Calculated properties

Q: What does r2SCAN give for Sb_{Ni}^{0} (site 1 of 2) in nickel indium antimonide Ni6InSb (P-6m2, #187) (24-atom cell)?
A: The density of states within about 0.4 eV of the Fermi level is 0.710 states/eV per atom.

Q: What does PBEsol give for the (100) facet of Pd8SbSe2 (C2/m, #12) (20.9 Å film)?
A: The surface energy is 0.7 J/m2.

Q: What does PBEsol give for In_{Ga} (site 2 of 2) in calcium gallium oxide CaGa4O7 (C2/c, #15) (1 in 8)?
A: The substitution energy is 1.5 eV.

Task: estimate the BLYP result for Au_{Mg} (site 2 of 2) in β-MgMoO4 (1 in 4) (remark: doubtful: it includes the strain energy of another functional's geometry).
Answer: substitution energy 7.8 eV

Task: estimate the PBEsol result for MnNiSn (P63/mmc).
Answer: bulk modulus 131 GPa

Task: estimate the MS1 result for the (101) facet of Sc-Zr-Ru compound Sc4ZrRu5 (P4/mmm, #123) (12.5 Å film) (remark: doubtful: it includes the strain energy of another functional's geometry).
Answer: surface energy 2.4 J/m2

Task: estimate the HSE06 result for the (101) facet of Nb-Pt compound Nb2Pt (I4/mcm, #140) (8.0 Å film) (remark: doubtful: it includes the strain energy of another functional's geometry).
Answer: surface energy 2.6 J/m2

Q: What does MS1 give for Zn_{In} in pyrochlore In2Si2O7 (1 in 8) (remark: doubtful: it includes the strain energy of another functional's geometry)?
A: The substitution energy is 1.8 eV.